First-principles data

Task: estimate the ωB97M-V//ωB97X-D3(BJ) result for the gas-phase proton-transfer reaction Mo(CH2CHCH2)4 + CH3OH → Mo(CH2CHCH2)3(CH3O) + CH3CHCH2 (remark: this method missed its lab check on transition metals' reaction enthalpies).
Answer: ΔH_rxn at 298 K -15.8 kJ mol⁻¹, reaction free energy ΔG at 100 °C and 1 bar -35.2 kJ mol⁻¹, reaction free energy ΔG at 200 °C and 1 bar -39.9 kJ mol⁻¹, reaction free energy ΔG at 300 °C and 1 bar -44.5 kJ mol⁻¹ and reaction free energy ΔG at 400 °C and 1 bar -49.0 kJ mol⁻¹

Q: What does CCSD(T)//ωB97X-D3(BJ) give for the gas-phase dissociative electron attachment e⁻ + GeMe3Et → GeMe2Et⁻ + CH3 (remark: not checked against measurements)?
A: The thermochemical threshold at 0 K is 2.18 eV.